DFT results

At the DFT-PBEsol level, Nb substituting for Hf in rock-salt HfN (Fm-3m) (1 in 27) shows a density of states within about 0.4 eV of the Fermi level of 0.298 states/eV per atom.
According to DFT-PBE, Fe3PdN (Pm-3m) has a density of states within about 0.4 eV of the Fermi level of 0.906 states/eV per atom, a spin polarisation near the Fermi level of -63.06 % and a largest spin moment on one atom of 2.615 μB.